[HSE06 (partly with r²SCAN force constants) + T-matrix and Boltzmann transport] 4H-SiC [P63mc], interstitial H, 4H polytype, charge -1, no free-carrier scattering, 1e20 defects/cm³, averaged over directions (remark: the same calculation in r2SCAN missed its lab check on dopants that give free carriers; the defect's scattering is probably a little low): reduction of the lattice thermal conductivity at 300 K = 38 %, added thermal resistivity at 300 K = 1.3 m K/kW
[r²SCAN + T-matrix and Boltzmann transport] zinc-blende GaAs [F-43m], barium at the gallium position (BaGa), 1×10²⁰ cm⁻³ defects in the -1 charge state, Ba displaced from the lattice site on relaxation, without phonon–carrier scattering (remark: this method missed its lab check on dopants that give free carriers; the defect's scattering is probably a little low; rough, as an atom is too loosely held to be harmonic): reduction of the lattice thermal conductivity at 300 K = 66 %, added thermal resistivity at 300 K = 45 m K/kW